| crystal | space group | theory | result |
|---|---|---|---|
| BaVF6 | C2/m | r2SCAN+U | calculated VBM–CBM gap 1.33 eV |
| Ta6Rh5Pt | Immm | r²SCAN | Im ε_inter at ħω = 3 eV 18; Im ε_inter at ħω = 5 eV 13 |
| LiNH2SO3 | Pca2_1 | r²SCAN | stiffness coefficient c11 46.2 GPa; stiffness coefficient c12 2.8 GPa; stiffness coefficient c13 -1.4 GPa; stiffness coefficient c22 37.8 GPa; stiffness coefficient c23 2.0 GPa; stiffness coefficient c33 45.1 GPa |
| Sr3Ga3Ge2SbO14 | P321 | r²SCAN | B/G 2.29; speed of sound (longitudinal) 5.74 km/s; transverse sound velocity 3.02 km/s; average speed of sound 3.38 km/s; Debye temp. 421 K; lower limit of lattice thermal conductivity 1.2 W/(m K) |
| Mg3RhPd2 | P-3m1 | r²SCAN | V/N 15.2 Å³/atom |
| La4Sc | R-3m | r²SCAN | 5d orbital population per La atom (occupied states) 2.4; occupied La 5d band center relative to the Fermi level -0.97 eV; 4f orbital population per La atom (occupied states) 0.1; occupied La 4f band center relative to the Fermi level -0.65 eV; 3d orbital population per Sc atom (occupied states) 1.6; occupied Sc 3d band center relative to the Fermi level -0.81 eV |
| ErCuW2O8 | P2/c | r²SCAN | effective hole mass along a direction tilted 11° from the c axis 1.6 m₀; effective mass of holes at 11° to the bc-plane normal 4.1 m₀; hole effective mass along b 9.2 m₀ |
| Ta4Co3 | P6/mmm | r²SCAN | heat of formation -0.10 eV per atom |
| Li3Mg2NpO6 | C2/m | r²SCAN | V/N 10.3 Å³/atom |
| TiTaN2 | P4/mmm | r²SCAN | 3d orbital population per Ti atom (occupied states) 2.6; occupied Ti 3d band center relative to the Fermi level -3.75 eV; 5d orbital population per Ta atom (occupied states) 3.2; occupied Ta 5d band center relative to the Fermi level -5.10 eV; 2p orbital population per N atom (occupied states) 4.2; occupied N 2p band center relative to the Fermi level -6.39 eV |
| Cs2SnP4O13 | P-1 | r²SCAN | avg. Bader charge (Cs) 0.92 e; avg. Bader charge (Sn) 2.74 e; avg. Bader charge (P) 3.87 e; avg. Bader charge (O) -1.54 e |
| Sc3In3HfSe8 | R-3m | r2SCAN+rVV10 | DOS at E_F with SOC 0.01 per eV per atom |
| L21 Ru2CrAl | - | r²SCAN | R(450 nm) 63 %; R(550 nm) 62 %; R(633 nm) 62 %; R(650 nm) 62 % |
| Rb4AuICl2 | P2/m | HSE | calculated minimum direct band gap 3.82 eV; calculated fundamental gap including spin–orbit effects 3.75 eV; calculated lowest direct bandgap including spin-orbit interaction 3.75 eV |
| In(SeO3)F | P2_1/m | r²SCAN | DOS effective mass m_d* of the conduction band 0.67 m₀; conduction-band effective DOS at 300 K 1.4e+19 cm^-3; energy of the next conduction band above the lowest one 1.04 eV; hole eff. mass 1.8 m₀; hole density-of-states effective mass 3.6 m₀; hole effective density of states (Nv) at 300 K 1.7e+20 cm^-3 |
| NiZnSi | P4/nmm | r²SCAN | L* value 75; a* -2; yellowness (b*) 4; chroma C* 4 |